DFT results

indium gallium oxide (amorphous, 1 In per 2 Ga), O atom (neighbours Ga at 1.82 Å (which has 4 O), Ga at 1.94 Å (5 O), Ga at 1.96 Å (5 O); 2.17 Å from the defect) at an O vacancy (charge +2; the missing O was bonded to 2 In and 1 Ga; nearest metals Ga at 2.1 Å, In at 2.2 Å, In at 2.4 Å, Ga at 2.9 Å and Ga at 3.4 Å)
functional: r2SCAN with half a core hole
remark: such values missed their lab check; a learned potential made the glass
O K-edge XAS onset shift vs. the same atom in the defect-free structure: 0.33 eV
centre-of-gravity shift of the O K-edge absorption spectrum with respect to the same atom in the defect-free cell: -0.02 eV